Computed values

crystal & space group & system & method & remark & result \\
\hline
Mg(HSeO$_3$)$_2$ & #14 & hole carriers & r2SCAN + SOC & The holes are so heavy that they may hop rather than move in bands, which the calculation assumes & Seebeck coefficient at 900 K and a carrier concentration of 1e+18 cm⁻³ 836 uV/K; Seebeck coefficient at 900 K and a carrier concentration of 1e+19 cm⁻³ 637 uV/K; Seebeck coefficient at 900 K and a carrier concentration of 1e+20 cm⁻³ 438 uV/K; Seebeck coefficient at 900 K and a carrier concentration of 1e+21 cm⁻³ 238 uV/K \\
Fr$_2$AuI$_7$ & #139 & - & r2SCAN+rVV10 & - & principal EFG component V$_{zz}$ at the Au site 12.6 ×10²¹ V/m²; η of the EFG at Au 0.00; absolute value of eQV_zz/h at the gold nucleus 167 MHz; highest zero-field quadrupole resonance frequency of the Au nuclei 83.7 MHz \\